Computed values

formula	symmetry	case	theory	remark	result
the gas-phase ion-pair formation e⁻ + SiMe3(iBu) → SiMe3⁻ + iBu⁺ (rearranged) + e⁻	-	-	B2GP-PLYP-D3(BJ)//ωB97X-D3(BJ)	not checked against measurements	minimum energy thermochemically required for the reaction at 0 K 9.41 eV
β-Ga2O3	C2/m	substitutional C impurity at the O site (CO), on the O site with 3 Ga neighbours at a mean 1.91 Å, net spin 0 μB at charge +2 and 1 μB at charge +1, in a metastable form at charge +1	DD-r²SCAN	one charge is never the lowest (negative U); such values missed their lab check	ΔE_rel at q = +2, initial geometry q = +1 1.47 eV; Huang–Rhys factor S for relaxation in charge state +2 from the geometry of charge state +1 36; ħΩ (charge +2, +2/+1 configuration coordinate) 36 meV; ΔE_rel at q = +1, initial geometry q = +2 1.37 eV; Huang–Rhys factor S for relaxation in charge state +1 from the geometry of charge state +2 36; ħΩ (charge +1, +2/+1 configuration coordinate) 33 meV
In2O3 (Ia-3) with Mo on 6.25% of the In sites (1.9×10²¹ cm⁻³)	-	periodic array of neutral dopants, site beside 6 O, at the undoped r2SCAN lattice, site symmetry -3, no spin-orbit coupling	HSE06 on r²SCAN geometries	not checked against measurements; another form is close in energy, and other methods may prefer it; one dopant per cell can't show mixed charge states	no. of free carriers per dopant (host conduction or valence band) 0.00
orthorhombic NiSi	Pnma	freestanding 1.17-nm-thick (010)-oriented thin film, 7 atomic layers, with 3.5 F atoms/nm² adsorbed in an ordered layer on the top face, 300 K, current along [100]	RPBE on rescaled r²SCAN geometries	not checked against measurements	ballistic conductance per unit width for a Fermi level shift of -0.2 eV 6.91 G₀/nm; ballistic conductance per unit width for a Fermi level shift of -0.1 eV 7.52 G₀/nm; ballistic conductance per unit width for a Fermi level shift of +0.1 eV 8.80 G₀/nm; ballistic conductance per unit width for a Fermi level shift of +0.2 eV 8.29 G₀/nm
gas-phase reaction Ru(PhEt)(dmbd) → Ru(dmbd) + PhEt	-	PhEt: ethylbenzene, dmbd: 2,3-dimethylbutadiene	PBE0-D3(BJ)	not checked against measurements	BDE at 298 K 302.4 kJ mol⁻¹; ΔS of reaction at T = 298 K and p = 1 bar 210 J/(mol K)
ZnO	-	substitutional P impurity at the Zn site (PZn), charge +3, C3v symmetry, local vibrational mode: the 3rd highest of 3 found about its light atoms, mostly of atoms other than the defect's P	r2SCAN	its lab check passed, but had no case like this; further local modes may be missing	mode frequency (harmonic) 863 1/cm
Si3Ge (P-4m2) with a substitutional Bi concentration of 2.5×10²⁰/cm³ (2.08% of Ge lattice sites)	-	ordered alloy, periodic array of neutral dopants, at the undoped r2SCAN lattice, no spin-orbit coupling	TASK on r²SCAN geometries	not checked against measurements	energy of the conduction valley at 0.33 of the way from Γ to Z relative to the band edge (undoped host) 0.254 eV; change on doping in the energy of the conduction valley at 0.33 of the way from Γ to Z relative to the band edge 0.064 eV
gas-phase reaction BH2(NCO) → BH2 + NCO	-	-	a collision-limit estimate on CCSD(T)//PBE0-D3(BJ)	not checked against measurements	log10 of the upper-bound first-order rate constant (s⁻¹) in the high-pressure limit at 200 °C -44.9; log10 of the upper-bound first-order rate constant (s⁻¹) in the high-pressure limit at 300 °C -33.9; log10 of the upper-bound first-order rate constant (s⁻¹) in the high-pressure limit at 400 °C -26.2
cubic RhAl	Pm-3m	freestanding 3.13-nm-thick (100)-oriented thin film, 21 atomic layers, both faces Al-terminated	RPBE on rescaled r²SCAN geometries	-	maximum magnetic moment per atomic site 0.21 Bohr magnetons; lowest signed atom-resolved magnetic moment (positive along the largest moment) -0.21 Bohr magnetons; summed site magnetic moments Σm_i per 21-atom cell 0.00 Bohr magnetons
gas-phase reaction Rh(EtCp)(cod) + H2 → RhH(cod) + EtCpH	-	cod: 1,5-cyclooctadiene	transition-state theory on ωB97M(2)//PBE0-D3(BJ)	not checked against measurements; the saddle lies below the separated products; far from the other functionals; oxidative addition wasn't searched	log10 k_eff (s⁻¹) per molecule at 100 Pa co-reactant pressure and 200 °C -16.0; log10 k_eff (s⁻¹) per molecule at 100 Pa co-reactant pressure and 300 °C -12.1; log10 k_eff (s⁻¹) per molecule at 100 Pa co-reactant pressure and 400 °C -9.7
dissociative electron attachment to gas-phase InH2(OH2) yielding H⁻ and InH(OH2)	-	-	B2GP-PLYP-D3(BJ)//ωB97X-D3(BJ)	not checked against measurements	minimum energy thermochemically required for the reaction at 0 K 0.87 eV
an isolated pair of neutral K and Tc atoms	-	lowest electronic state found, relative to the separate atoms	scalar-relativistic r²SCAN	not checked against measurements; r2SCAN's free Tc atom has a configuration that isn't the lowest in CCSD(T)	pair potential V(r) at r = 0.9 Å 187.2 eV; pair potential V(r) at r = 1 Å 118.3 eV; pair potential V(r) at r = 1.1 Å 76.28 eV; pair potential V(r) at r = 1.2 Å 50.19 eV; pair potential V(r) at r = 1.3 Å 33.47 eV; pair potential V(r) at r = 1.4 Å 22.08 eV
OH-terminated amorphous HfO2 (6.7 OH nm⁻²)	-	reaction O-H* + Mo(C6H6)2 → O-Mo(C6H6)(C6H6·H)*, 1.19 nm² cell	rev-vdW-DF2//r²SCAN+rVV10	r2SCAN+rVV10 missed its lab check on barriers; a lower path may exist; a structure isn't fully relaxed; one patch of a glass that a learned potential made	ETS − E(separated reactants) 0.60 eV
gas-phase dissociative electron attachment e⁻ + Mo(NtBu)2H → Mo(NtBu)H⁻ + NtBu	-	-	PBE0-D3(BJ)//ωB97X-D3(BJ)	not checked against measurements; a ground state's spin is unsure	minimum energy thermochemically required for the reaction at 0 K 4.00 eV
parallel bilayer of ZrSe2 sliding from AbC AbC to AbC BcA stacking	-	sites lettered from the bottom, anions in capitals	LDA	not checked against measurements; rough, as the gap is nearly or fully closed; the LDA lacks long-range dispersion	interlayer binding energy (in AbC AbC stacking) 15.24 meV/Å²
atomistic model 2 of a layer of SiO2 on top of Si3N4	-	N atom (bonded to 3 Si at 1.70 to 1.78 Å; 2.5 Å from the defect's centre; 6.6 Å into the amorphous Si3N4 from the interface) at an N dangling bond (backed by two Si) (charge 0; spin moment 1 μB; 5.1 Å into the amorphous Si3N4 from the interface) in a stack	HSE06 ΔSCF	atoms' shifts narrowly missed their lab check; one small model of the interface; the mean of any spin-split line	N 1s CLS vs. mean BE inside defect-free a-Si3N4 0.04 eV
NEt3 adsorbed on bare Cu(111)	-	coverage 1.14 per nm², intact	r²SCAN+rVV10	-	closest bonding distance of adsorbate H to surface Cu 2.02 Å; largest C-H bond length change, adsorbed minus free molecule 0.031 Å; largest C-N bond length change, adsorbed minus free molecule -0.017 Å
β-Si3N4(0001) with surface densities of 6.0 nm⁻² NH2 and 6.0 nm⁻² NH, following replacement of 0.7 nm⁻² NH2 with Cl	-	reaction NH2(surface) + HCl(g) → Cl(surface) + NH3(g), 1.50 nm² cell	RPBE//r²SCAN+rVV10	not checked against measurements	cumulative average reaction energy up to this coverage, starting from zero -0.49 eV
titanium-doped HfO2, monoclinic P21/c polymorph, 37.5% cation-site doping	-	stress-free, one quasi-random Hf20Ti12O64 cell	HSE06	not checked against measurements	calculated energy band gap (counting any defect levels) 4.44 eV
[Zn(C6H5O)(H2O)5]+ in water	-	octahedral, singlet, ligand bound by 1 phenolic O; ligand, in any protonation state: phenolate	ωB97M-V/SMD//B3LYP-D4 with no outer waters	-	intrinsic atomic orbital (IAO) charge of the Zn atom 1.57 e; intrinsic atomic orbital charge on the phenolate ligand -0.87 e; mean IAO fragment charge per aquo ligand 0.06 e; most positive IAO partial charge among the hydrogen atoms 0.432 e
Cl in place of one Si atom in the top plane of the Si-terminated TaSi2(10-12) surface	-	Cl relaxes off the site	RPBE on rescaled rev-vdW-DF2 geometries	the same calculation in rev-vdW-DF2 missed its lab check on pure metals	E_sub (Cl from HCl(g) − ½H2(g), Si to Si(s)) -0.42 eV; impurity segregation energy, E(this site) − E(same site type 4.2 Å deep) -4.34 eV
CH3N(CH)CHCN(CH3)CH3 adsorbed on the Co (0001) facet	-	-	rev-vdW-DF2	-	shortest interfacial C–Co bond, adsorbate C to surface Co 1.89 Å; shortest interfacial N–Co bond, adsorbate N to surface Co 2.02 Å; length of the longest C-N bond within the adsorbed species 1.48 Å; C-C bond length of the adsorbed species 1.42 Å
alpha-quartz SiO2	P3221	substitutional B impurity at the Si site (BSi), charge 0, spin 1/2, about C1 symmetry, nucleus: O with 1 Si at 1.66 Å, with the most spin	HSE06	-	¹⁷O A_iso -39.4 MHz; uniaxial hyperfine constant b of the oxygen-17 nucleus (A∥ = a + 2b) -135 MHz; ¹⁷O nuclear quadrupole coupling e²Qq/h -15.7 MHz; η_EFG 0.48; spin density integrated over the atom's Voronoi cell 0.929 electrons; integrated s spin density inside the atomic PAW sphere 0.012 electrons
vacant O site near the boundary between non-crystalline Al2O3 and non-crystalline SiO2	-	3.0 Å into the amorphous SiO2 from interface 2, at a site bonded to 2 Si, Fermi level at the VBM of amorphous Al2O3, against O2 molecules	r2SCAN	one site in one model; not checked against measurements	formation energy for a defect charge of +1 4.33 eV; formation energy for a defect charge of 0 5.57 eV